r2SCAN meta-GGA predicts that Ni2Pt2Cu in Immm has a site moments (Ni) of 0.88 μB and a site moments (Pt) of 0.25 μB.

r2SCAN+rVV10 predicts that Co₂MnSe₆ in C2/m, No. 12 has a nearest neighbours (Co–Se) of 2.35 Å and a nearest neighbours (Mn–Se) of 2.44 Å.

HSE06 hybrid DFT predicts that MgAlVS₄ in Imma, No. 74 has a calculated least direct gap of 1.69 eV.

r2SCAN+rVV10 gives C₁₅H₉NO₄ in P1̄, No. 2 an electron density of states mass of 5.0 m_e, an effective density of conduction states at 300 K of 2.8e+20 per cm³, a distance to the next conduction band of 0.02 eV, a hole mass of 7.6 m_e, a hole density of states mass of 7.9 m_e and an effective density of valence states at 300 K of 5.6e+20 per cm³.